DFT results

formula  symmetry  theory  result
Li4Sc3GaS8  #166  r²SCAN  electron mass m* in the basal (ab) plane 0.27 mₑ; conduction-band effective mass along c 1.9 mₑ
MnCr3O8  Cmc21  r2SCAN+U  volume magnetization μ0M 0.84 T
PdGa5  #11  r²SCAN  ρλ product along the least favorable axis 23.3 ×10⁻¹⁶ Ω m²
La3Al4  #71  r²SCAN  E_f -0.45 eV atom⁻¹
PdNb2O6  C2/c  r²SCAN  hole band mass in a direction inclined at 2° to [001] 2.1 mₑ; effective hole mass parallel to b 11 mₑ; m* of holes at 2° from the normal to (100) 24 mₑ
BaSnSiS4  #11  r2SCAN+rVV10  number of electrons in occupied 5p states per Ba atom 6.0; DOS-weighted average of E − E_VBM over occupied Ba 5p states -12.58 eV; number of electrons in occupied 5s states per Sn atom 1.9; DOS-weighted average of E − E_VBM over occupied Sn 5s states -5.03 eV; number of electrons in occupied 5p states per Sn atom 1.6; number of electrons in occupied 3p states per Si atom 2.2
BaFeRuO6  P312  r2SCAN+U  plasma frequency 0.31 eV; Fermi-surface rms average of vF 0.80 ×10⁵ m/s; λ × ρ0 445 ×10⁻¹⁶ Ω m²; lowest Drude plasma frequency 0.18 eV; largest principal plasma frequency 0.36 eV; best-axis ρλ 350 ×10⁻¹⁶ Ω m²
Sc2NbRu5B2  #127  r²SCAN  average net Bader charge per Sc atom 1.60 e; average net Bader charge per Nb atom 1.12 e; average net Bader charge per Ru atom -0.74 e; average net Bader charge per B atom -0.32 e